Calculated properties

clean (100)-oriented TiN surface, reaction MoO2(acac)2 → C10H13MoO6* + H* (by C-H scission, on the surface's metal atoms; MoO2(acac)2 = bis(acetylacetonato)dioxomolybdenum) at a full inhibitor layer of aniline (bound by aniline → C6H6N* + ½ H2; 4.5 per nm²), less one molecule per cell,, 1.78 nm² cell / optB88-vdW//r²SCAN+rVV10 (remark: not checked against measurements; from a constrained structure, not a true saddle; other bonds change too) / TS energy relative to separated reactants 0.00 eV / ΔE_TS = E_TS(with inhibitor) − E_TS(without inhibitor), best site on each surface 3.83 eV